Simulation summary

With r²SCAN, we obtain for ZrNb2Sb in Cmcm, #63 a ρλ product along the least favorable axis of 34.4 ×10⁻¹⁶ Ω m².

With r²SCAN, we obtain for MnIr6In5 in Cmmm, #65 a ρλ product along the least favorable axis of 30.8 ×10⁻¹⁶ Ω m² and a spin polarization P of the electric current of 9 %.

Calculations on SrIr3Zn2 in P6/mmm, #191 with r²SCAN yield a ρλ product along the least favorable axis of 14.5 ×10⁻¹⁶ Ω m² and a spin polarization P of the electric current of 17 %.

With r²SCAN, we obtain for UPt2Ge2 in P4/nmm, #129 a ρλ product along the least favorable axis of 35.5 ×10⁻¹⁶ Ω m².

With r²SCAN, we obtain for Zr2O in P-3m1, #164 a ρλ product along the least favorable axis of 24.9 ×10⁻¹⁶ Ω m².

With r²SCAN, we obtain for CaRh2Ga2 in P4/nmm, #129 a ρλ product along the least favorable axis of 34.1 ×10⁻¹⁶ Ω m².

Calculations on Sc2AgC in R-3m, #166 with r²SCAN yield a ρλ product along the least favorable axis of 31.1 ×10⁻¹⁶ Ω m² and a spin polarization P of the electric current of 2 %.

With r²SCAN, we obtain for AuAsSe in P1, #1 a ρλ product along the least favorable axis of 176 ×10⁻¹⁶ Ω m².